DFT results

r2SCAN meta-GGA run on PtAl₂ [Fm3̄m], bound C–vacancy pair, with the vacancy on the Al site,, C next to 4 Al and 1 Pt, host Pt displaced off the lattice sites, including the vacancy's formation, C taken from CH4 with release of H2, removed Al referred to the pure element (remark: not checked against measurements) finished: heat of solution without zero-point correction = 5.44 eV, solution energy E_sol including zero-point energy = 4.86 eV